Simulation summary

| Crystal | Case | Method | Remark | Result |
|---|---|---|---|---|
| amorphous SiO₂ with 4.1 OH/nm² | reaction O-H* + Ru(EtCp)(NC4H4) → O-Ru(EtCp)* + pyrrole (Ru(EtCp)(NC4H4) = (ethylcyclopentadienyl)(pyrrolyl)ruthenium) at a full inhibitor layer of bis(dimethylamino)dimethylsilane (bound by SiMe2(NMe2)2 + H* → SiC4H12N* + C2H7N; 2.1 per nm²), less one molecule per cell,, 1.45 nm² supercell, gas pressure 10 Pa | transition-state theory on ωB97M-V//r²SCAN+rVV10 | not checked against measurements; one patch of a glass that a learned potential made; the reference layer relaxed to a lower form; the slab has a lower form; with estimated vibrations | Arrhenius activation energy of the gaseous product's desorption step, 250 °C 1.06 eV; common logarithm of k_des in s⁻¹ for the volatile product at 250 °C 7.4 |
| amorphous Si₃N₄ with surface densities of 4.3 NH₂ and 4.3 NH per nm² | reaction N-H* + SiCl4 → N-SiCl3* + HCl, 1.16 nm² supercell, gas pressure 10 Pa | transition-state theory on ωB97M-V//r²SCAN+rVV10 | not checked against measurements; its edge-sharing tetrahedra may be unusually reactive; one patch of a glass that a learned potential made; the adsorbed by-product has given its proton to another atom; the slab has a lower form | Arrhenius activation energy of the gaseous product's desorption step, 250 °C 1.10 eV; common logarithm of k_des in s⁻¹ for the volatile product at 250 °C 5.6 |
| amorphous Al₂O₃ with 7.2 OH/nm² | reaction C4H11O3Si* + H* → C4H10 + H2O3Si* at a full inhibitor layer of butyltrihydroxysilane (bound by Si(nBu)(OH)3 + OH* → SiC4H11O3* + H2O; 3.6 per nm²), 1.11 nm² surface unit cell | transition-state theory on r²SCAN+rVV10 | this method missed its lab check on layers' densities and losses; one patch of a glass that a learned potential made; the slab has a lower form | Arrhenius activation energy of the gaseous product's desorption step, 250 °C 0.27 eV; log10 of the prefactor of desorption of the gaseous product in s⁻¹ at 250 °C 15.4; common logarithm of k_des in s⁻¹ for the volatile product at 250 °C 12.8 |
| HfO₂(1̄11) (monoclinic, hydroxylated, terminal OH 2.3/nm², bridging OH 2.3/nm²) | reaction O-H* + HfCl4 → O-HfCl3* + HCl, 1.31 nm² supercell, gas pressure 10 Pa | transition-state theory on HSE06-D3(BJ)//r²SCAN+rVV10 | not checked against measurements; with estimated vibrations | Arrhenius activation energy of the gaseous product's desorption step, 250 °C 0.61 eV; common logarithm of k_des in s⁻¹ for the volatile product at 250 °C 10.6 |